First-principles data

CaLaTe2 (space group P4/mmm) was studied in r²SCAN, where its formation energy equals -1.8 eV per atom. triclinic Cr₂Ir₂CoNi (space group P1̄) (superlattice with 2/2 periodicity) was studied in r²SCAN, where its density equals 14.06 g/cm³, its mean distance to the nearest neighbour equals 2.496 Å, its lattice constant a equals 4.456 Å, its lattice constant b equals 4.478 Å, its lattice constant c equals 8.266 Å and its mean distance from Ni to its 12 nearest neighbours equals 2.565 Å. Within PET-OMAD-S (machine-learned potential), triclinic RhLiZnGa (space group P1̄) (superlattice with 2/2 periodicity) is found to have a volume of 14 Å³ per atom. hexagonal WNbSe₂S₂ (space group P6̄m2) (superlattice with 2/2 periodicity) was studied in r2SCAN+D3(BJ), where its density equals 6.940 g/cm³, its mean distance to the nearest neighbour equals 2.500 Å, its lattice constant a equals 3.315 Å, its lattice constant c equals 12.54 Å, its mean distance from S to its 3 nearest neighbours equals 2.467 Å and its mean distance from Se to its 3 nearest neighbours equals 2.533 Å. tetragonal Sc₄Hf₂TlIn (space group P4/mmm) (superlattice with 3/3 periodicity) was studied in v2-sregTM, where its density of states within about 0.4 eV of the Fermi level equals 1.003 states/eV per atom. Within BEEF-vdW, tetragonal NiAuSn₄ (space group P4/mmm) is found to have a density of states within about 0.4 eV of the Fermi level of 0.457 states/eV per atom. tetragonal CdY₃Al₂ (space group P4/mmm) was studied in r2SCAN+SOC, where its density of states within about 0.4 eV of the Fermi level equals 0.491 states/eV per atom. tetragonal MgIr₂CoC (space group P4/mmm) was studied in LDA, where its density of states within about 0.4 eV of the Fermi level equals 0.611 states/eV per atom. rhombohedral Cu₂CrSbTe₄ (space group R3̄m) (superlattice with 2/2 periodicity) was studied in r²SCAN, where its calculated band gap equals 0.2 eV. Within r2SCAN+D3(BJ), LuHBr2 (space group P63/mmc) is found to have a lattice constant a of 3.721 Å, a lattice constant c of 14.00 Å, a density of 6.642 g/cm³, a mean distance to the nearest neighbour of 2.506 Å and a mean distance from Lu to its 3 nearest neighbours of 2.148 Å. orthorhombic Ba₂Sr₃Pd (space group Immm) was studied in r²SCAN, where its lattice constant a equals 4.503 Å, its lattice constant b equals 6.053 Å, its lattice constant c equals 22.51 Å, its density equals 3.486 g/cm³, its mean distance to the nearest neighbour equals 3.492 Å and its mean distance from Pd to its 6 nearest neighbours equals 3.042 Å. tetragonal Y₂FeAg (space group P4/mmm) was studied in MVS, where its net magnetic moment equals 0.4 μB per atom. orthorhombic SrIrO₃ (space group Cmcm) was studied in HSE06, where its volume equals 12 Å³ per atom. monoclinic Au₄TiCu (space group C2/m) (superlattice with 2/2 periodicity) was studied in PBEsol, where its density equals 15.71 g/cm³, its mean distance to the nearest neighbour equals 2.743 Å, its lattice constant a equals 12.39 Å, its lattice constant b equals 3.767 Å, its β of the conventional cell equals 91.86 ° and its mean distance from Cu to its 12 nearest neighbours equals 2.802 Å. hexagonal Hf₃Zr₃GeBi₂ (space group P6̄) (superlattice with 1/1 periodicity) was studied in PET-MAD-S 1.6 (machine-learned potential), where its elastic constant C44 equals 57.74 GPa, its highest zone-centre vibration of the computed cell equals 232.0 cm⁻¹, its Poisson's ratio (Hill average) equals 0.329, its longitudinal speed of sound in a polycrystal equals 3.813 km/s, its transverse speed of sound in a polycrystal equals 1.927 km/s and its elastic Debye temperature equals 227.5 K. tetragonal Mo2B (space group I4/mcm) was studied in optB88-vdW, where its density of states within about 0.4 eV of the Fermi level equals 0.662 states/eV per atom. PdPtIn3Ga (space group Cmme) (1 + 1 superlattice) was studied in r²SCAN, where its mean distance from Pd to its 8 nearest neighbours equals 2.731 Å. cubic MoCr₂ (space group Fd3̄m) was studied in PBEsol, where its density of states within about 0.4 eV of the Fermi level equals 1.349 states/eV per atom. Within PBEsol, rhombohedral Ta₂Co₃Ru (space group R3̄m) (remark: doubtful) is found to have a net magnetic moment of 0.1 μB per atom. CaF2-type PtAl₂ was studied in r2SCAN+SOC, where its density of states within about 0.4 eV of the Fermi level equals 0.379 states/eV per atom. Within r2SCAN+rVV10, monoclinic MnPtSe₄ (space group C2/m) is found to have a formation energy of -0.5 eV per atom. tetragonal HfTiInAl (space group P4mm) was studied in LDA (remark: doubtful: it includes the strain energy of another functional's geometry), where its formation energy equals -0.3 eV per atom. SnGeS2 (space group Pmc21) (1 + 1 superlattice) was studied in rev-vdW-DF2, where its mean electron effective mass equals 0.32 electron masses. Within r²SCAN, tetragonal SnSiO₄ (space group I4̄m2) (remark: doubtful) is found to have a hole mass (harmonic mean over directions) of 2.651 m_e. orthorhombic ZrRu₂SiGe (space group Pmmn) (superlattice with 2/2 periodicity) was studied in PBEsol, where its shear modulus (Hill average) equals 67.77 GPa, its Young's modulus (Hill average) equals 181.6 GPa, its Poisson's ratio (Hill average) equals 0.340, its longitudinal speed of sound in a polycrystal equals 5.812 km/s, its transverse speed of sound in a polycrystal equals 2.865 km/s and its elastic Debye temperature equals 381.2 K. tetragonal Sc₄Au₂TlCd (space group P4/mmm) (superlattice with 1/1 periodicity) was studied in r²SCAN, where its calculated band gap equals 0.0 eV. Within r²SCAN, monoclinic TaNb₂In (space group P2/c) (superlattice with 2/2 periodicity) is found to have a density of 10.21 g/cm³, a mean distance to the nearest neighbour of 2.811 Å, a lattice constant a of 5.588 Å, a lattice constant b of 10.84 Å, a lattice constant c of 9.342 Å and a β of the conventional cell of 123.9 °. tetragonal SrLu₂H₈ (space group P4/mmm) was studied in LDA, where its calculated band gap equals 0.0 eV. tetragonal TaRhCu (space group I4mm) was studied in PBEsol, where its density of states within about 0.4 eV of the Fermi level equals 0.711 states/eV per atom. Within r²SCAN, monoclinic CuNiZn₂Ge (space group P2/c) (superlattice with 2/2 periodicity) is found to have a density of states within about 0.4 eV of the Fermi level of 0.254 states/eV per atom. orthorhombic Mo₄Rh₂CoNi (space group Pmm2) (superlattice with 1/1 periodicity) was studied in OFR2, where its reflectance at 589 nm equals 63.77 %, its refractive index at 589 nm equals 4.670, its extinction coefficient at 589 nm equals 4.405, its refractive index at 193 nm equals 0.943 and its extinction coefficient at 193 nm equals 2.735. Within r²SCAN, LuScSe4 (space group P4mm) (1 + 1 superlattice) is found to have a volume of 21 Å³ per atom.